Simulation summary

MnRhCuAu (I4̄m2) was studied in DFT (r2SCAN), where its average Bader charge of Mn equals 0.95 e, its average Bader charge of Rh equals -0.44 e, its average Bader charge of Cu equals 0.18 e and its average Bader charge of Au equals -0.69 e.